Computed values

Task: estimate the r2SCAN+rVV10 with spin–orbit coupling result for a lone F adatom on free-standing phosphorene-like (puckered) monolayer SnSe (remark: such values missed their lab check).
Answer: (+1/-1) transition level above the valence band 0.32 eV, (+1/-1) transition level below the conduction band 0.99 eV and position of the +1/-1 defect transition level relative to E_vac -4.33 eV

Q: What does transition-state theory on r2SCAN+rVV10 give for the reaction Si-O + HCl → Si-Cl + H-O of one molecule with one Si-O bond in amorphous-phase Al2SiO5 (at a typical Si–O–Si linkage of 137°, breaking bond 1.63 Å, target Si bonded to 4 O, leaving O to 2 Si) (remark: not checked against measurements; a learned potential made the glass; other bonds change too; may be several orders of magnitude too high; the search is unsure in glasses with a metal; no tunnelling or back reaction)?
A: The log10 rate coefficient (s⁻¹, molecule already at the bond, 25 °C) is -13.8.

Q: What does r2SCAN meta-GGA give for arsenic solute at the Σ9 (114)[1-10] coincidence-site-lattice symmetric tilt boundary in bcc molybdenum (solute on the Mo site 1.3 Å away from the interface plane, boundary area of 0.84 nm² per solute atom) (remark: this method missed its lab check)?
A: The E_seg vs. substitutional solute in bulk Mo (E_seg < 0: segregation favored) is -1.02 eV.

Task: estimate the r2SCAN+rVV10//rev-vdW-DF2 result for the reaction Ru(CH2CHCHCH2)(PhEt)* + O* → Ru(CH2CHCHCH)(PhEt)* + OH* on Ru(10-15) precovered with 5.9 O per nm² (1.69 nm² cell, PhEt: ethylbenzene) (remark: the same calculation in rev-vdW-DF2 missed its lab check on clean surfaces' barriers; the layer rearranges into a higher form than its reference, and a lower one may exist; the search may have missed a lower arrangement of the layer; the clean surface's cell may differ in width).
Answer: change in transition-state energy from the clean surface, with both energies relative to the gas 1.53 eV

Task: estimate the result of a collision-limit estimate on PBE0-D3(BJ) for the gas-phase reaction [ZnMeI]2 → 2 ZnMeI (remark: not checked against measurements).
Answer: log10 of the upper limit to the high-pressure-limit rate constant (s⁻¹) at 200 °C 9.9, log10 of the upper limit to the high-pressure-limit rate constant (s⁻¹) at 300 °C 11.1 and log10 of the upper limit to the high-pressure-limit rate constant (s⁻¹) at 400 °C 12.0

Task: estimate the r2SCAN meta-GGA result for a tellurium atom occupying an oxygen lattice site in α-Al2O3 (total magnetic moment 1 μB for q = +3 and 0 μB for q = +2, metastable configuration at q = +3) (remark: one charge is never the lowest (negative U)).
Answer: total mass-weighted distortion ΔQ (+3/+2) 2.17 amu^½ Å and ΔR_max between charge states +3 and +2 0.14 Å

Q: What does LAK on r2SCAN geometries give for a Zn atom (bonded to 4 O at 1.90 to 2.02 Å) (the lower in coupling of 2 such) in amorphous In-Zn oxide (In:Zn = 2:1) (defect-free, quenched sample 8) (remark: such values missed their lab check; a learned potential made the glass; the sign means little, as η is near 1)?
A: The ⁶⁷Zn C_Q is -19.8 MHz.

Q: What does DFT-LDA give for antipolar o-Hf0.75Zr0.25O2 (Pbca) with Si substituted at 3.12% of the cation sites (no applied stress, one SQS realization with cell contents Hf23Zr8SiO64) (remark: not checked against measurements)?
A: The energy relative to the polar orthorhombic Pca2_1 phase is -6.5 meV per formula unit.

Task: estimate the binary-encounter-Bethe (BEB) theory on G0W0 levels//ωB97X-D3(BJ) result for gaseous AlClBr (name: bromochloroaluminium) (remark: not checked against measurements).
Answer: total electron impact ionisation cross-section at 70 eV 10.8 Å², total electron impact ionisation cross-section at 100 eV 9.99 Å², total electron impact ionisation cross-section at 200 eV 7.38 Å², total electron impact ionisation cross-section at 500 eV 4.09 Å² and total electron impact ionisation cross-section at 1000 eV 2.42 Å²

Q: What does RPBE ΔSCF on r2SCAN+rVV10 geometries give for an N atom (in H3N2; bonded to 2 H and N, and to Pd of the surface) of the adsorbed product of the step N2H4 → NHNH2* + H* (N2H4 dissociates at a bond to H) on clean (111) surface of palladium (adsorption density 0.95 nm⁻²) (remark: the product may have lower forms)?
A: The N 1s core-level binding energy (CLBE, Fermi-level reference, aligned to one measured peak) is 400.25 eV.

Q: What does optB88-vdW//rev-vdW-DF2 give for MoBr4* + SiH3* → MoBr3* + SiH3Br* on Si-terminated h-MoSi2(10-11) (remark: this method puts whole depositions too far uphill; the surface itself rearranges)?
A: The reaction energy for separately adsorbed reactants and products is 0.35 eV.

Task: estimate the rev-vdW-DF2 result for the reaction SiH3Cl* → SiH3* + Cl* on Si-terminated Mo3Si(110) precovered with 7.4 Br per nm² (1.35 nm² cell) (remark: not checked against measurements; the layer rearranges into a higher form than its reference, and a lower one may exist; an adsorbed state may be short-lived).
Answer: reaction energy for separately adsorbed reactants and products 1.13 eV

Q: What does r2SCAN meta-GGA give for an In atom (bonded to 5 O and 1 H; to 6 O without the defect; 2.13 Å from the defect) at an O vacancy holding two H (charge +2; as one H on metal and a hydroxyl; the missing O was bonded to 4 In; nearest metals In at 2.0 Å, In at 2.3 Å, In at 2.4 Å, In at 2.9 Å and In at 4.0 Å) in In2O3 with an amorphous structure (remark: not checked against measurements; a learned potential made the glass; without the cell's charged background, about 0.2 eV higher per unit of positive charge; with the core hole its sign may differ)?
A: The initial-state In 1s core-level binding energy shift relative to the In average in the defect-free film is 0.37 eV and the In 1s binding energy shift in the initial-state approximation, relative to the same atom without the defect is 0.30 eV.

Task: estimate the RPBE//rev-vdW-DF2 result for the reaction SiH3Cl* → SiH2Cl* + H* on Si-terminated C54-TiSi2(111) precovered with 4.4 CH3CH(CH3)O per nm² (1.36 nm² cell) (remark: the surface itself rearranges; the layer rearranges into a lower form than its reference; an adsorbed state may be short-lived; the layer has a lower arrangement that the search missed; counts from the reactant's rearranged layer; the top may be too high, as its layer is in a higher form than the reactant's; the search may have missed a lower arrangement of the layer).
Answer: energy barrier for the surface reaction from the adsorbed initial state 1.54 eV

Task: estimate the r2SCAN meta-GGA result for a Ge dangling bond (backed by three Ge) with added F near the interface of GeO2 on Ge(001) (model 2) (2.3 Å into the Ge from interface 1) (remark: one site in one model; shallow levels aren't counted; a lower structure may be missing).
Answer: single stable charge state over the full range of EF in the Ge gap 0.00 e

Task: estimate the ωB97X-D3(BJ) result for the gas-phase protolytic release of cyclopentadiene from CpRh(butadiene) by CH3CH2OH, leaving Rh(CH2CHCHCH2)(CH3CH2O).
Answer: new Rh–O bond length in the first product 1.88 Å, Mayer's bond order for the new rhodium-oxygen bond in the first-listed product 0.71, q_Hirshfeld(Rh) in product 1 0.38 e, length of the new hydrogen–carbon bond in the second reaction product 1.11 Å and Mayer's bond order for the new hydrogen-carbon bond in the second-listed product 0.92